Calculated properties

Calculations on BaCaOSe (P63mc) with DFT-LDA yield an E_f of -2.48 eV/atom. Calculations on Be4Zn4S5Se3 (P3m1, #156) with r²SCAN yield a volume of 18.1 Å³/atom. With SOGGA, we obtain for AlB2P3 (P3m1) (at 12 GPa) a lowest q = 0 optical phonon frequency ν_opt (minus sign if imaginary) of 76.75 cm-1. Calculations on NbAgCo3Ni (R3m) (-0.75% biaxial strain in the (0001) plane) with GGA-PBEsol (remark: without LO-TO splitting) yield a highest-frequency Γ mode without LO–TO splitting of 403 cm-1. With SCAN, we obtain for Cs4Zn2SnSi (Amm2, #38) an E_f of -0.16 eV/atom. With GGA-PBEsol, we obtain for wurtzite-derived β-CuGaO2 a lowest q = 0 optical phonon frequency ν_opt (minus sign if imaginary) of 60.48 cm-1. With r²SCAN, we obtain for Mo2WSi6 (C222, #21) a volume of 13.3 Å³/atom. Calculations on dhcp Cu with r²SCAN (remark: without LO-TO splitting) yield a highest-frequency Γ mode without LO–TO splitting of 254 cm-1.